ZrPtSSe3 (Pm)
functional: rVV10
E_f: -0.8 eV atom⁻¹

Al4NiSc (110) (No. 11), 7.6 Å film
functional: HSE06
WF: 4.1 eV

ordered Mg0.5Zn0.5Pd (No. 123)
functional: r2SCAN
bulk modulus: 130 GPa

CrLa3O (No. 221)
functional: r2SCAN
stiffness matrix element C44: 21.32 GPa
largest on-site spin moment: 4.049 Bohr magnetons
VRH Poisson's ratio: 0.330
polycrystalline longitudinal elastic wave velocity v_l: 3.838 km/s
S-wave velocity of the polycrystalline material: 1.935 km/s
Debye temperature Θ_D from the average sound velocity: 218.0 K

Zn3Hg3SeTe5 (No. 6), Sb(Hg) defect (site 2 of 3), 1 in 6
functional: PBEsol
theoretical maximum bandgap in the neighbourhood of the Fermi energy: 0.459 eV
theoretical energy separation between the highest filled and lowest empty states: 0.000 eV

CdSb6S8I4 (No. 2), S(i)^0 defect, 38-atom cell
functional: HSE06
remark: doubtful: this method may have relaxed the cell to another structure than the given one
theoretical maximum bandgap in the neighbourhood of the Fermi energy: 1.781 eV
theoretical energy separation between the highest filled and lowest empty states: 1.781 eV

Ga6Y2La (No. 166)
functional: r2SCAN
average DOS within approximately ±0.4 eV of the Fermi level: 0.401 states/eV per atom
modulus of rigidity (Hill average): 59.46 GPa
Young's modulus E in the Hill approximation: 142.5 GPa
excess enthalpy over a mechanical mixture of P6/mmm LaGa2 and P6/mmm YGa2: 12.36 meV atom⁻¹
VRH Poisson's ratio: 0.198
polycrystalline longitudinal elastic wave velocity v_l: 5.048 km/s

MgHg3O2S2 (C2)
functional: TPSS
remark: doubtful: it includes the strain energy of another functional's geometry
excess enthalpy over a mechanical mixture of I-42d Hg2OS and I-42d Mg2OS: -4.685 meV atom⁻¹

Hf5Se4 (No. 87)
functional: PET-MAD-S 1.6 (machine-learned potential)
stiffness matrix element C44: 58.40 GPa
VRH Poisson's ratio: 0.274
polycrystalline longitudinal elastic wave velocity v_l: 3.713 km/s
S-wave velocity of the polycrystalline material: 2.073 km/s
Debye temperature Θ_D from the average sound velocity: 248.3 K

In5Ag12Au2 (No. 12)
functional: PET-OMat-S (machine-learned potential)
modulus of rigidity (Hill average): 14.26 GPa
Young's modulus E in the Hill approximation: 40.07 GPa
VRH Poisson's ratio: 0.405
polycrystalline longitudinal elastic wave velocity v_l: 2.995 km/s
S-wave velocity of the polycrystalline material: 1.198 km/s
Debye temperature Θ_D from the average sound velocity: 149.1 K

Ga9Zn3Sr (No. 12)
functional: PBEsol
bulk modulus: 57 GPa

NbHf6C4N3 (No. 8), V(Hf)^0 defect (site 5 of 6), 42-atom cell, from the pure elements
functional: PET-MAD-S 1.6 (machine-learned potential)
E_form: 5.3 eV